Task: estimate the HSE06 ΔSCF on r²SCAN+rVV10 geometries result for a surface Hf atom (bonded to 6 O and N, and to F of the adsorbate; 1.5 Å below the adsorbate-free surface's top heavy atom) beside intact adsorbed BF3 on aminated (001)-oriented monoclinic HfO2 with surface densities of 3.8 nm⁻² for bridging NH2 and 3.8 nm⁻² for bridging OH (coverage 0.95 × 10¹⁴ cm⁻²) (remark: its lab check passed, but had no case like this; the surface is metastable, as it has a lower form; less sure for a transition metal in a compound).
Answer: XPS chemical shift of Hf 4f7/2 from the substrate component 0.41 eV